DFT results

## TaC [Fm-3m], neutral vacancy on the C sublattice (VC)
optB86b-vdW on r²SCAN geometries results
remark: not checked against measurements
E_f (diamond reference): 0.60 eV